Simulation summary

1. Pt5Au (space group P4/mmm), (110)-oriented surface, 5.9 Å film: DFT-r2SCAN work function φ 5.66 eV